We ran GGA-PBEsol on V$_4$Se$_3$S [Pm] and found that its mean density of states in a window of roughly ±0.4 eV centred on E$_F$ is 0.913 states/eV per atom and its E$_{mix}$ (ref. VS and VSe, both Pnma) is 15.94 meV atom⁻¹.

When a neutral Ir-on-Hf antisite (site 1 of 2) in GaInCo$_2$Ir$_2$Hf$_2$ [P$\bar{4}$m2] (32-atom cell) is calculated with r2SCAN meta-GGA, the mean density of states in a window of roughly ±0.4 eV centred on E$_F$ is 0.347 states/eV per atom, the degree of spin polarisation around E$_F$ is 33.09 %, the net spin magnetization integrated over the cell is 10.72 μ_B and the maximum site-projected spin moment is 1.558 μ_B.

When a Te atom occupying an I lattice site (5-fold site) in Ba$_4$PoI$_4$ [C2/m] (1 in 12) is calculated with GGA-PBEsol, the mean density of states in a window of roughly ±0.4 eV centred on E$_F$ is 0.436 states/eV per atom.

When C substituting for B in LaRu2In2B [P4/mmm] (1 in 4) is calculated with DFT-LDA, the mean density of states in a window of roughly ±0.4 eV centred on E$_F$ is 0.428 states/eV per atom.